{"compound": "Na4H3F", "space_group": "Pm-3m", "system": "-0.5% uniaxial strain along [110]", "method": "DFT-PBEsol", "remark": "doubtful", "hole eff. mass (directional harmonic avg.) [m0]": 1.402}
{"compound": "tetragonal TiVO4", "space_group": "I-4m2, no. 119", "system": "-1% biaxial strain in the (110) plane", "method": "DFT-PBE", "mean density of states in a window of roughly ±0.2 eV centred on EF [states/eV per atom]": 0.489, "spin polarisation of the electronic states near the Fermi level [%]": 93.80, "largest atomic spin magnetic moment [μ_B]": 1.070}
{"compound": "monoclinic ordered HgS0.5Se0.5", "space_group": "Cm, no. 8", "method": "DFT (r2SCAN)", "average distance from the Hg site to its 4 nearest neighbors [Å]": 2.628}
{"compound": "trigonal CaAgCrF6", "space_group": "P-31c, no. 163", "method": "PBE+U", "largest atomic spin magnetic moment [μ_B]": 2.910}
{"compound": "tetragonal Co4NiSi10", "space_group": "I4/m, no. 87", "method": "DFT-PBEsol", "heat of formation [eV atom⁻¹]": -0.6}
{"compound": "orthorhombic Fe2AsO5", "space_group": "Imma, no. 74", "method": "DFT-PBE", "largest atomic spin magnetic moment [μ_B]": 3.904}
{"compound": "rhombohedral CdInAlO4", "space_group": "R3m, no. 160", "system": "-0.5% uniaxial strain along [0001]", "method": "MACE-MPA-0 (machine-learned potential)", "lowest ω_opt(Γ) (< 0 if imaginary) [cm⁻¹]": 71.95}
{"compound": "Li9Ge4", "space_group": "P63/mmc", "method": "DFT-PBE", "remark": "without LO-TO splitting", "highest Γ-point phonon frequency [cm⁻¹]": 420}
{"compound": "CuGa2Al3O8", "space_group": "P1", "method": "DFT (r2SCAN)", "remark": "doubtful: it includes the strain energy of another functional's geometry", "heat of formation [eV atom⁻¹]": -2.4}
{"compound": "elemental silicon", "system": "2D form", "method": "DFT-PBEsol", "lowest ω_opt(Γ) (< 0 if imaginary) [cm⁻¹]": -125.8}
{"compound": "GeSc2Se2Te2", "system": "2D form", "method": "DFT-PBE", "remark": "doubtful", "E_vac − EF [eV]": 5.6}
{"compound": "TiCo", "space_group": "Pm-3m", "system": "-4.5% biaxial strain in the (001) plane", "method": "DFT-PBEsol", "remark": "doubtful; without LO-TO splitting", "highest Γ-point phonon frequency [cm⁻¹]": 239}
{"compound": "trigonal NiAl2", "space_group": "P-3m1, no. 164", "system": "+0.5% biaxial strain in the (0001) plane", "method": "DFT-PBEsol", "remark": "without LO-TO splitting", "highest Γ-point phonon frequency [cm⁻¹]": 359}
{"compound": "CuSbF4", "space_group": "Cmmm", "system": "at 6 GPa", "method": "DFT-PBEsol", "length of lattice vector a [Å]": 6.748, "theoretical density [g/cc]": 5.301, "nearest-neighbor distance averaged over all atoms [Å]": 2.048, "volume strain εV [%]": -7.429}
{"compound": "tetragonal LiZnPSe4", "space_group": "I-4, no. 82", "method": "PET-MAD-S 1.6 (machine-learned potential)", "average volume per atom [Å³/atom]": 25}
{"compound": "rhombohedral aluminum(III) oxide", "space_group": "R-3, no. 148", "system": "-3% biaxial strain in the (0001) plane", "method": "DFT-PBE", "εs": 9, "expt.": "unstrained Al2O3 (R-3c): static permittivity 9.4 (96% alumina ceramic)"}